- monoclinic Au1 In3 Sc6 (space group P2₁/m, #11): r²SCAN distance between the nearest scandium and gold atoms 2.67 angstrom, distance between the nearest scandium and indium atoms 2.94 angstrom, Sc–Sc nearest-neighbor distance 3.10 angstrom
- orthorhombic Mg1 Y8 (space group Fmmm, #69): r²SCAN Y–Y nearest-neighbor distance 3.51 angstrom, distance between the nearest yttrium and magnesium atoms 3.54 angstrom
- tetragonal Hf2 In1 Sb3 (space group P4̄m2, #115): r²SCAN distance between the nearest indium and antimony atoms 2.84 angstrom, distance between the nearest hafnium and antimony atoms 3.02 angstrom
- trigonal Ba1 O8 P2 Sb1 (space group P3̄, #147): r²SCAN distance between the nearest phosphorus and oxygen atoms 1.51 angstrom, distance between the nearest antimony and oxygen atoms 2.12 angstrom, distance between the nearest barium and oxygen atoms 2.92 angstrom